1. a (110) superlattice of perovskite BaTiO3 and BaZrO3, 1 and 1 cation planes in turn, stress-free: PBEsol (remark: not checked against measurements) ΔE vs. 0.5 BaTiO₃ (perovskite) + 0.5 BaZrO₃ (perovskite) 5.7 meV per formula unit